Compound & Space group & Method & Result \\
\hline
Ge₂Se₃ & R3̄ & mBEEF & mean density of states in a window of roughly ±0.2 eV centred on EF 0.355 states/eV per atom \\
Pd₄Si & Cmmm & DFT-PBEsol & enthalpy of formation -0.48 eV/atom \\
Cu₉Pd₂Li & P3̄m1 & PET-OMat-S (machine-learned potential) & enthalpy of formation -0.09 eV/atom \\
ZnLaGe₂Si & I4mm & DFT-PBEsol & elastic constant C33 170.3 GPa; elastic constant C44 34.27 GPa; isotropically averaged Drude plasma energy 5.869 eV; in-plane Drude plasma frequency 6.964 eV; intraband plasma energy for polarisation parallel to the c axis 2.518 eV; direction-averaged ρλ 13.18 10⁻¹⁶ Ω m² \\